Calculated properties

* hydrogen loss from adsorbed HCOOH (HCOOH* → HCOO* + H*) on the Ru(0001) slab carrying 1.9 preadsorbed C5H4Me groups per nm², slab cell with a surface area of 1.59 nm²: rev-vdW-DF2 O–H distance in the transition state, breaking bond 1.33 Å, magnitude of the TS imaginary frequency with the slab atoms held fixed 1044 cm^-1, q_Bader(ads) at the TS -0.42 e, E_ZPE(TS) − E_ZPE(IS) -0.16 eV